HSE06 hybrid DFT predicts that tetragonal GeSi4 (I41/amd) has a lattice parameter a of 3.873 Å, a lattice parameter c of 27.38 Å, a density ρ of 2.992 g/cm3, an average nearest-neighbor distance of 2.364 Å and a smallest separation between two non-hydrogen atoms of 2.357 Å.
HSE06 hybrid DFT predicts that a (110) slab of cubic BNbO4 (F-43m) (13.4 Å thick layer) has an electron affinity of 4.45 eV.
optPBE-vdW gives a neutral Hf-site vacancy (V(Hf)) in tetragonal Hf2Pt9Bi (P4/mmm) (24-atom cell, μ_i = μ_i(pure element)) (remark: doubtful: it includes the strain energy of another functional's geometry) an E_form of 4.19 eV.
HSE06 hybrid DFT gives a Pb atom occupying a Bi lattice site (Pb(Bi)) in cubic Ba2SnBiO6 (Fm-3m) (substitution level 1/4) a substitution energy of 0.07 eV.
r2SCAN+SOC gives a (10-10) slab of hexagonal ZrPdSi (P-62m) (22.8 Å thick layer) a mean density of states in a window of roughly ±0.2 eV centred on E_F of 0.463 states/eV per atom.
DFT (PBEsol) predicts that orthorhombic Sr2Al3 (Cmcm) has a mean density of states in a window of roughly ±0.4 eV centred on E_F of 0.607 states/eV per atom and a max. Γ phonon freq. (computed cell) of 334.8 cm-1.
r2SCAN+D3(BJ)-ATM gives a neutral In-site vacancy (V(In)) (site 3 of 5) in monoclinic In5Ga2P3As4 (Cm) (42-atom cell, μ_i = μ_i(pure element)) (remark: doubtful: it includes the strain energy of another functional's geometry) an E_form of 4.38 eV.
HSE06 hybrid DFT gives a (100) slab of tetragonal Cs2CuBrCl6 (I4/mmm) (15.0 Å thick layer) a computed E_gap of 1.57 eV.
HSE06 hybrid DFT predicts that a neutral Ge antisite on the C site (Ge(C)) in hexagonal Sc4InGeC2 (P-6m2) (32-atom supercell) has a mean density of states in a window of roughly ±0.4 eV centred on E_F of 0.300 states/eV per atom.
DFT (PBEsol) predicts that Pd3NiSi4 (Pm) has a mean density of states in a window of roughly ±0.4 eV centred on E_F of 0.291 states/eV per atom.
PET-MAD-S 1.6 (machine-learned potential) gives cubic RuPdAs (F-43m) a lowest q = 0 optical phonon frequency ν_opt (minus sign if imaginary) of 207.8 cm-1.
r2SCAN meta-GGA predicts that a Cu atom occupying a vanadium lattice site (Cu(V)) in tetragonal LaVO4 (substitution level 1/6) has a largest single-site spin moment (m_max) of 1.156 μB.